Calculated properties

crystal & symmetry & system & method & remark & result & experiment \\
\hline
MnGeO$_4$ & C2/m & - & r2SCAN+rVV10 & - & compression modulus 82 GPa & - \\
PtTiGeSi & P4mm & - & TM & - & N(E) within ~0.2 eV of E$_F$ 0.693 states/eV per atom; ⟨v$_F$⟩ 4.097 10⁵ m/s & - \\
Nb3MoSe2Te6 & P3m1 & -1.5% uniaxial strain along [1-100], other dimensions held & r2SCAN-L & - & N(E) within ~0.4 eV of E$_F$ 0.681 states/eV per atom & - \\
Fe4Co5 & I4/mmm & - & HSE & - & magnetic moment per atom 2.43 μ_B/atom & - \\
Fe$_5$BGe$_2$ & I4/mcm & (100) biaxial strain, ε = +3% & GGA-PBEsol & doubtful & energy relative to the unstrained structure 16.53 meV atom⁻¹ & - \\
CaCu$_2$GeS$_4$ & I$\bar{4}$2m & - & HSE & - & strong-absorption onset (α = 10 μm⁻¹) 3.372 eV; reflectance (589 nm) 18.29 %; n(589 nm) 2.494; n(193 nm) 2.368; k at 193 nm 1.478 & - \\
C$_{10}$H$_{16}$N$_2$O$_2$ & P$\bar{1}$ & under 0.5 GPa & r2SCAN+D3(BJ) & - & maximum first-shell bond length around carbon 1.397 angstrom; relative volume change -3.259 % & - \\
AuRh$_7$ & Fm$\bar{3}$m & uniaxially strained by -2.4% along [110] & r²SCAN & - & calculated band gap 0.00 eV & - \\
Ti$_3$NbCu$_2$ & P4/mmm & - & WC & - & V/N 14.9 Å³ per atom & - \\
ZnInGaSe$_3$Te & P1 & P1 ordering, 100% unlike pairs & evGW@r2SCAN & - & calculated band gap 2.34 eV & - \\
Cu$_2$SnSTe$_2$ & P3m1 & - & r²SCAN & without LO-TO splitting & ω$_{max}$(Γ) 200 1/cm & - \\
V2Zr2Se7Te & Pm & on the lattice of Hf2Zr2Se7Te & vdW-DF & - & N(E) within ~0.4 eV of E$_F$ 0.622 states/eV per atom; spin polarisation near the Fermi level 73.28 %; largest atomic spin magnetic moment 1.594 μ_B & - \\
C3GeSi10 & R3m & - & SevenNet-l3i5 (machine-learned potential) & without LO-TO splitting & ω$_{max}$(Γ) 1089 1/cm & - \\
Mg$_2$GdLi & I4/mmm & constrained to the Mg$_2$GdAg lattice & WC & - & N(E) within ~0.4 eV of E$_F$ 0.925 states/eV per atom; largest atomic spin magnetic moment 7.226 μ_B & - \\
Ti$_2$RuFeO$_6$ & Cm & - & r²SCAN & - & V/N 14.1 Å³ per atom & - \\
rhombohedral BaTiO3 & R3m & - & AK13 & - & ⟨ε$_∞$⟩ 5.223; isotropically averaged refractive index n(λ → ∞) 2.285; signed birefringence (n$_ε$ − n$_ω$) -0.121 & BaTiO3 (P4mm): electronic permittivity = 5.4; BaTiO3 (phase not stated): refractive index = 2.4 (single crystal, at 589 nm, described as isotropic); BaTiO3 (tetragonal, P4mm): size of the birefringence = 0.073 (single crystal, 293 K, average of four crystals, optically negative) \\